First-principles data

Task: estimate the DD-PBE0 on HSE06 geometries result for Co on the Zr site ($\mathrm{Co_{Zr}}$) in monoclinic zirconia (charge 0, spin 5/2, about C1 symmetry, nucleus: O with 1 Co at 2.07 Å and 3 Zr at 2.16 to 2.28 Å, 2.07 Å from the atom with the most spin).
Answer: isotropic hyperfine parameter a for ¹⁷O -9.06 MHz, A$_{dip}$(¹⁷O) (A∥ = A$_{iso}$ + 2A_dip) -3.23 MHz, ¹⁷O C$_Q$ -1.60 MHz and N↑ − N↓ in the atom's Voronoi cell 0.123 electrons

Q: What does HSE06 give for Cr on the La site ($\mathrm{Cr_{La}}$) in A-lanthanum oxide (charge -2, spin 5/2, about C1 symmetry, nucleus: O with 4 La at 2.33 to 2.65 Å, 2.89 Å from the atom with the most spin) (remark: this charge is never the stable one; the ground state is unsure)?
A: The isotropic hyperfine parameter a for ¹⁷O is -4.41 MHz, the A$_{dip}$(¹⁷O) (A∥ = A$_{iso}$ + 2A_dip) is -1.13 MHz, the ¹⁷O C$_Q$ is -1.71 MHz, the nuclear quadrupole coupling asymmetry η is 0.08, the N↑ − N↓ in the atom's Voronoi cell is 0.062 electrons and the N$_s$↑ − N$_s$↓ in the atom's PAW sphere is 0.003 electrons.

Task: estimate the HSE06 result for a defect pair of La on the Zr site and N on the O site ($\mathrm{La_{Zr}}$–$\mathrm{N_{O}}$) in zircon-type ZrSiO$_4$ (charge 0, spin 1, about Cs symmetry, nucleus: O with 1 Si at 1.60 Å and 2 Zr at 2.14 to 2.27 Å, 2.69 Å from the atom with the most spin, mean of 2 alike) (remark: the ground state is unsure).
Answer: isotropic hyperfine parameter a for ¹⁷O -2.10 MHz, A$_{dip}$(¹⁷O) (A∥ = A$_{iso}$ + 2A_dip) -3.04 MHz, N↑ − N↓ in the atom's Voronoi cell 0.032 electrons, N$_s$↑ − N$_s$↓ in the atom's PAW sphere 0.001 electrons and p contribution to the site's PAW-sphere spin magnetisation 0.029 electrons

Task: estimate the DD-PBE0 on HSE06 geometries result for a defect pair of B on the Mg site and an O vacancy defect ($\mathrm{B_{Mg}}$–$\mathrm{Vac_{O}}$) in magnesium oxide (charge 0, spin 1/2, about Cs symmetry, nucleus: O with 5 Mg at 1.98 to 2.06 Å, 2.75 Å from the atom with the most spin).
Answer: isotropic hyperfine parameter a for ¹⁷O -15.9 MHz, A$_{dip}$(¹⁷O) (A∥ = A$_{iso}$ + 2A_dip) -2.40 MHz, ¹⁷O C$_Q$ 1.27 MHz and N↑ − N↓ in the atom's Voronoi cell 0.020 electrons

Q: What does r2SCAN on HSE06 geometries give for a defect pair of Ca on the Hf site and Ta on the Hf site ($\mathrm{Ca_{Hf}}$–$\mathrm{Ta_{Hf}}$) in monoclinic hafnium oxide in P2$_1$/c (charge -2, spin 1/2, about C1 symmetry, nucleus: O with 1 Hf at 1.98 Å, 1 Ta at 1.99 Å and 1 Ca at 2.33 Å, 1.99 Å from the atom with the most spin) (remark: in a test radical the isotropic part was over 25% off the all-electron value)?
A: The isotropic hyperfine parameter a for ¹⁷O is 1.52 MHz and the A$_{dip}$(¹⁷O) (A∥ = A$_{iso}$ + 2A_dip) is -3.14 MHz.

Task: estimate the r2SCAN on HSE06 geometries result for C on O's site next to Ge on Ga's site in beta-Ga2O3 in C2/m (charge 0, spin 1/2, on the Ga site with 4 O at a mean 1.84 Å and the O site with 3 Ga at a mean 1.87 Å, about C1 symmetry, nucleus: O with 1 Ge at 1.79 Å and 2 Ga at 1.98 to 2.03 Å, 2.97 Å from the atom with the most spin) (remark: in a test radical the isotropic part was over 25% off the all-electron value).
Answer: isotropic hyperfine parameter a for ¹⁷O -8.49 MHz and A$_{dip}$(¹⁷O) (A∥ = A$_{iso}$ + 2A_dip) -3.50 MHz

Task: estimate the PBEsol on HSE06 geometries result for a defect pair of Al on the Y site and N on the O site ($\mathrm{Al_{Y}}$–$\mathrm{N_{O}}$) in cubic yttrium oxide in Ia-3 (charge +2, spin 1/2, on the Y site with 6 O at a mean 2.28 Å, about C1 symmetry, nucleus: O with 3 Y at 2.18 to 2.20 Å, 2.99 Å from the atom with the most spin).
Answer: isotropic hyperfine parameter a for ¹⁷O -6.11 MHz, A$_{dip}$(¹⁷O) (A∥ = A$_{iso}$ + 2A_dip) -4.78 MHz, ¹⁷O C$_Q$ 1.01 MHz and N↑ − N↓ in the atom's Voronoi cell 0.031 electrons

Task: estimate the r2SCAN on HSE06 geometries result for Ni on the Hf site ($\mathrm{Ni_{Hf}}$) in hafnon (hafnium silicate) (charge -1, spin 3/2, about Cs symmetry, nucleus: O with 1 Si at 1.62 Å, 1 Ni at 1.99 Å and 1 Hf at 2.20 Å, 1.99 Å from the atom with the most spin) (remark: in a test radical the isotropic part was over 25% off the all-electron value).
Answer: isotropic hyperfine parameter a for ¹⁷O -26.5 MHz and A$_{dip}$(¹⁷O) (A∥ = A$_{iso}$ + 2A_dip) -5.08 MHz

Q: What does PBEsol on HSE06 geometries give for Mo on the Al site ($\mathrm{Mo_{Al}}$) in alpha-alumina in R-3c (charge 0, spin 3/2, about C3 symmetry, nucleus: O with 3 Al at 1.82 to 1.97 Å and 1 Mo at 2.03 Å, 2.03 Å from the atom with the most spin, mean of 3 alike)?
A: The isotropic hyperfine parameter a for ¹⁷O is 0.42 MHz, the A$_{dip}$(¹⁷O) (A∥ = A$_{iso}$ + 2A_dip) is 2.23 MHz, the ¹⁷O C$_Q$ is 2.06 MHz and the N↑ − N↓ in the atom's Voronoi cell is 0.116 electrons.

Q: What does HSE06 give for a defect pair of Ti on the Hf site and the H interstitial ($\mathrm{Ti_{Hf}}$–$\mathrm{H_{i}}$) in ordered Hf$_{0.5}$Zr$_{0.5}$O$_2$ in Pc (polar orthorhombic phase, Hf and Zr in alternate (001) planes, charge -2, spin 1/2, about C1 symmetry, nucleus: O with 1 Hf at 2.02 Å, 1 Ti at 2.12 Å and 1 Zr at 2.13 Å, 2.12 Å from the atom with the most spin)?
A: The isotropic hyperfine parameter a for ¹⁷O is 2.23 MHz, the A$_{dip}$(¹⁷O) (A∥ = A$_{iso}$ + 2A_dip) is -2.10 MHz, the ¹⁷O C$_Q$ is 1.69 MHz, the nuclear quadrupole coupling asymmetry η is 0.61, the N↑ − N↓ in the atom's Voronoi cell is 0.015 electrons and the p contribution to the site's PAW-sphere spin magnetisation is 0.002 electrons.

Task: estimate the DD-PBE0 on HSE06 geometries result for a defect pair of Ga on the Ge site and Ga on the Ge site ($\mathrm{Ga_{Ge}}$–$\mathrm{Ga_{Ge}}$) in rutile germanium dioxide in P4$_2$/mnm (charge 0, spin 1, about Cs symmetry, nucleus: O with 2 Ge at 1.96 to 2.02 Å and 1 Ga at 2.08 Å, 3.0 Å from the atom with the most spin).
Answer: isotropic hyperfine parameter a for ¹⁷O -27.0 MHz, A$_{dip}$(¹⁷O) (A∥ = A$_{iso}$ + 2A_dip) -63.4 MHz, ¹⁷O C$_Q$ -11.8 MHz and N↑ − N↓ in the atom's Voronoi cell 0.832 electrons

Task: estimate the DD-PBE0 on HSE06 geometries result for a defect pair of Cu on the Zn site and Li on the Zn site ($\mathrm{Cu_{Zn}}$–$\mathrm{Li_{Zn}}$) in zinc oxide (charge 0, spin 1, about Cs symmetry, nucleus: O with 1 Cu at 1.92 Å and 3 Zn at 1.98 to 2.00 Å, 1.92 Å from the atom with the most spin).
Answer: isotropic hyperfine parameter a for ¹⁷O -4.32 MHz, A$_{dip}$(¹⁷O) (A∥ = A$_{iso}$ + 2A_dip) 4.05 MHz, ¹⁷O C$_Q$ 1.07 MHz and N↑ − N↓ in the atom's Voronoi cell 0.092 electrons